Computed values

Crystal; Space group; Functional; Remark; Highest phonon wavenumber at q = 0 (without LO–TO splitting) [cm^-1]
monoclinic CdSbBr; No. 11; optB88-vdW; without LO-TO splitting; 179